First-principles data

Calculations on the rhenium phosphide Re2P [Pnma] with revTPSS yield an elastic constant C33 of 554 GPa, an elastic constant C44 of 237 GPa and an elastic constant C66 of 194 GPa.
Calculations on zircon-type GdVO4 with vdW-DF2 yield an elastic constant C33 of 264 GPa, an elastic constant C44 of 41.9 GPa and an elastic constant C66 of 15.0 GPa.
With rev-vdW-DF2, we obtain for the molybdenum nitride Mo2N [I4_1/amd] an elastic constant C33 of 401 GPa, an elastic constant C44 of 55.2 GPa and an elastic constant C66 of 152 GPa.
With vdW-DF-cx, we obtain for NaCl-type SrTe an elastic constant C33 of 88.5 GPa, an elastic constant C44 of 14.8 GPa and an elastic constant C66 of 14.8 GPa.